Crystal & Symmetry & Functional & Surface energy [J/m^2] \\
\hline
Li₃La(CN₂)₃ (02-21) surface & R3c & r²SCAN & 0.4 \\